Formula  Space group  Functional  Remark  First peak of the N K edge with a whole hole [eV]  First inflection of the N K edge with a whole hole [eV]  Tallest peak of the N K edge with a whole hole [eV]
monoclinic K2N2Cl  C2/m, monoclinic  r2SCAN, with a whole hole  may be 1 to 2 eV off in a magnet with no gap  399.15  398.7  399.2